| compound | space group | case | theory | mean bond length d_B–Si from the defect B to its 3 nearest Si atoms (64-atom host supercell, 1×1×1 k-mesh) [Å] |
|---|---|---|---|---|
| diamond cubic Si | Fd-3m | As on Si's site next to B on Si's site, charge 0, C3v symmetry | PBEsol at r2SCAN's lattice | 2.090 |